Computed values

1. Td-IrNbTe4 (Pmn2_1): DFT-HSE06 calculated E_gap 0.00 eV
2. Ga2Mg (P6_3/mmc): DFT-r2SCAN calculated E_gap 0.00 eV